crystal, symmetry, functional, result
Ba2HgO3, R-3m, r²SCAN, electron mass (in the ab plane) 0.95 m_e; electron mass (along c) 5.6 m_e
RbNpSnTe3, P21/m, r2SCAN+rVV10, electron mass (along b) 0.14 m_e; electron mass (along a) 0.77 m_e; electron mass (normal to the ab plane) 8.6 m_e